Computed values

Formula, Case, Functional, Remark, Segregation energy (from the interior of Si0.5Ge0.5) [eV], Segregation energy (from the interior of CoSi2) [eV], Partition energy (inside CoSi2 less inside Si0.5Ge0.5) [eV]
CoSi₂(001)/Si₀.₅Ge₀.₅(001) interface with P substituted for Ge or Si, 1.62×10¹⁴ per cm², HSE06, the contact is strongly strained; an idealized interface; the same calculation in r2SCAN failed its lab check, -1.23, -0.47, -0.76